We ran r²SCAN-D4//ωB97X-D3(BJ) on the gas-phase dissociative electron attachment e⁻ + Hf(OMe) → Hf + OCH3⁻ (remark: not checked against measurements; an atom's spin-orbit lowering may be too small) and found that its thermodynamic threshold energy at 0 K is 3.73 eV.
We ran r²SCAN-D4//ωB97X-D3(BJ) on the gas-phase dissociative ionization e⁻ + SnF4(NCMe) → SnF4 + MeCN⁺ + 2 e⁻ (NCMe: acetonitrile) (remark: not checked against measurements) and found that its thermodynamic threshold energy at 0 K is 12.48 eV.
We ran ωB97M-V/SMD//B3LYP-D4 with no outer waters on the aqueous conversion of [Hf(C2H5NO2)(OH)4(H2O)] (distorted octahedral, singlet, ligand bound by 1 carboxyl O, protonated at amine N) to [Hf(C2H4NO2)(OH)3(H2O)] (octahedral, singlet, ligand bound by 1 amine N and 1 carboxyl O) (balanced by liquid water; ligand, in any protonation state: glycinate) (remark: not checked against measurements) and found that its standard Gibbs free energy change at 25 °C is -19.9 kJ mol⁻¹.
We ran B3LYP-D4/C-PCM on the first transition state in the aqueous cleavage of the Si-O bond of Si(CH2Cl)(OH)2-OSiH3 (a cluster model of a low-k film or a silane's monolayer) by water (3 further explicit waters, in pure water, associative path; at this point: Si-O forms and 2 H transfers) and found that its Si–O distance to the leaving group is 1.765 Å, its magnitude of the imaginary wavenumber is 636 cm-1, its d(Si–O) of the forming bond is 1.797 Å and its forming bond–leaving group bond angle is 176 degrees.